Within optB86b-vdW, rhombohedral ZrTi₂Se₆ [#148] (+4.5% biaxial strain parallel to (0001)) is found to have an average DOS within approximately ±0.2 eV of the Fermi level of 0.419 states/eV per atom. Within r2SCAN, tetragonal BaPdRhGe₂ [#119] is found to have an average DOS within approximately ±0.2 eV of the Fermi level of 0.605 states/eV per atom, a ħω_p (directional average) of 3.525 eV, an unscreened plasma energy in the basal plane of 3.934 eV, a Drude plasma energy ħω_p along the c axis of 2.513 eV, a ⟨ρλ⟩ (orientational average) of 17.03 10⁻¹⁶ Ω m² and a product of resistivity and electron mean free path in the ab plane of 13.79 10⁻¹⁶ Ω m². hexagonal Fe₃Cu₃Sb₂As [#174] was studied in optB88-vdW (remark: not the ground state), where its average DOS within approximately ±0.2 eV of the Fermi level equals 0.672 states/eV per atom, its spin polarisation of the electronic states near the Fermi level equals -32.78 % and its largest on-site spin moment equals 2.538 Bohr magnetons. orthorhombic Nb₃MoRu₂ [#65] was studied in PBEsol, where its average DOS within approximately ±0.2 eV of the Fermi level equals 0.756 states/eV per atom. hexagonal LaPd₂Al₃ [#191] was studied in MS-PBEl, where its average DOS within approximately ±0.2 eV of the Fermi level equals 0.467 states/eV per atom. cubic Ca₃InN [#221] was studied in PBEsol, where its average DOS within approximately ±0.2 eV of the Fermi level equals 0.689 states/eV per atom, its ħω_p (directional average) equals 3.561 eV and its ⟨ρλ⟩ (orientational average) equals 16.82 10⁻¹⁶ Ω m². orthorhombic Ni₂AuGa [#65] was studied in HSE06, where its average DOS within approximately ±0.2 eV of the Fermi level equals 0.346 states/eV per atom, its ⟨vF⟩ equals 6.314 10⁵ m/s, its Voigt–Reuss–Hill shear modulus equals 53.63 GPa, its Young's modulus (Voigt–Reuss–Hill average) equals 145.8 GPa, its Hill-averaged Poisson ratio equals 0.359 and its polycrystalline longitudinal sound velocity equals 4.482 km/s. Within MGGAC, monoclinic ZrTiSi₂ [#11] is found to have an average DOS within approximately ±0.2 eV of the Fermi level of 0.267 states/eV per atom. tetragonal ZnSnBi₂ [#122] (under uniaxial strain of -1.5% in the [001] direction) was studied in r2SCAN+SOC, where its average DOS within approximately ±0.2 eV of the Fermi level equals 0.114 states/eV per atom, its strain-induced change in total energy equals 0.790 meV/atom and its applied uniaxial stress (σ > 0 for tension) equals -0.471 GPa. orthorhombic ZrRhNiCu [#47] (under uniaxial strain of +1.5% in the [001] direction) was studied in SG4, where its average DOS within approximately ±0.2 eV of the Fermi level equals 0.269 states/eV per atom, its ⟨vF⟩ equals 3.186 10⁵ m/s, its strain-induced change in total energy equals 1.568 meV/atom and its applied uniaxial stress (σ > 0 for tension) equals 2.677 GPa. Within MS2, α-ThSi2-type lanthanum digermanide [#141] is found to have an average DOS within approximately ±0.2 eV of the Fermi level of 0.371 states/eV per atom. monoclinic Pd₄AuIn [#12] (under an applied pressure of 3 GPa) was studied in WC, where its average DOS within approximately ±0.2 eV of the Fermi level equals 0.479 states/eV per atom. Within LDA, Sc2N [R-3m] is found to have an average DOS within approximately ±0.2 eV of the Fermi level of 0.898 states/eV per atom. Within r2SCAN, CaCu2P2 [P-3m1] is found to have an average DOS within approximately ±0.2 eV of the Fermi level of 0.660 states/eV per atom, a ħω_p (directional average) of 4.511 eV, an unscreened plasma energy in the basal plane of 5.079 eV, a Drude plasma energy ħω_p along the c axis of 3.073 eV, a ⟨ρλ⟩ (orientational average) of 11.66 10⁻¹⁶ Ω m² and a product of resistivity and electron mean free path in the ab plane of 9.256 10⁻¹⁶ Ω m². SnPdTe3S [Cm] was studied in LDA, where its average DOS within approximately ±0.2 eV of the Fermi level equals 0.518 states/eV per atom. Within r2SCAN+rVV10, orthorhombic NbNiPt₂ [#59] is found to have an average DOS within approximately ±0.2 eV of the Fermi level of 0.502 states/eV per atom.